First-principles data

Q: What does hybrid DFT (HSE06) give for ScAlRh$_{2}$ (space group Fm$\bar{3}$m) (lattice fixed to that of ScZrRh$_{2}$) (remark: without LO-TO splitting)?
A: The maximum zone-center phonon frequency (no LO-TO splitting) is 231 cm⁻¹.

Q: What does HSEsol give for cubic cadmium(II) selenide (space group F$\bar{4}$3m) (+2.4% biaxial strain parallel to (110), zero out-of-plane strain)?
A: The theoretical minimum vertical band gap is 1.164 eV.
Measurements on unstrained CdSe (sphalerite, F-43m) find a band gap of 1.7 eV (300 K, direct).

Task: estimate the DFT-PBEsol result for Ga2Al3Bi5 (space group I-4m2).
Answer: incompressibility 43 GPa

Task: estimate the hybrid DFT (HSE06) result for KLaTl2I6 (space group R3).
Answer: formation energy per atom -1.40 eV/atom